First-principles data

At the r²SCAN level, a neutral missing N atom (V_N) in B1 HfN (supercell of 32 atoms) shows an average DOS within approximately ±0.4 eV of the Fermi level of 0.305 states/eV per atom. At the BLYP level, rock-salt TiC(001) surface (t_film = 12.9 Å) shows a surface formation energy of 1.2 J m⁻². Experimentally, TiC (Fm-3m) has a mean surface energy of 1.19 J/m² (polycrystal).